DFT results

According to DFT-LDA, ordered SnSe1.25S0.75 (Cm, no. 8) (+1.5% uniaxial strain along [001]) (remark: doubtful) has a direction-averaged hole mass mh (harmonic mean) of 0.859 m0. At the DFT (r2SCAN) level, Ru3RhCo2Al6 (Cmmm) (+1.6% biaxial strain in the (001) plane) shows a DOS near EF (about ±0.4 eV) of 0.529 states/eV per atom and a mean in-plane stress (negative in compression) of 6.410 GPa. According to DFT (PBEsol), Hf2GeSiO8 (Cmm2, no. 35) has a formation energy of -2.82 eV/atom. According to DFT (r2SCAN), CdZnSSe (P3m1, no. 156) (-1.6% uniaxial strain along [0001]) has a lowest Γ-point phonon frequency excluding acoustic modes (imaginary reported as negative) of 44.43 cm^-1. According to DFT-LDA, Y2InN3 (P-3m1) (on the lattice of Sc2InN3) (remark: doubtful: the gap is so narrow that the bands may be inverted) has a me* of 0.16 m0. According to DFT (PBE), a 2D form of HfSnSe2Te2 (-0.5% biaxial strain in its plane) has a DOS near EF (about ±0.2 eV) of 0.246 states/eV per atom, an elastic strain energy of 0.457 meV per atom and a mean in-plane stress (σxx + σyy)/2 (negative in compression) of -0.327 N/m. At the PET-OMat-S (machine-learned potential) level, Sn2GeSi3N8 (Pm) (+0.75% biaxial strain in the (001) plane) shows an average volume per atom of 12.9 Å³/atom. According to DFT (PBE), TlInAsBr (Fmmm) (-1% biaxial strain in the (100) plane) has an average volume per atom of 31.1 Å³/atom.